At the an estimate of Ce³⁺'s light (r2SCAN+U ΔSCF and a learned potential's force constants) level, Li$_{2}$BaSrGa$_{2}$N$_{4}$ in P2$_{1}$/c shows an estimated Stokes shift of Ce³⁺ of 0.36 eV and an estimated width of each of Ce³⁺'s two emission bands at 300 K of 246 meV.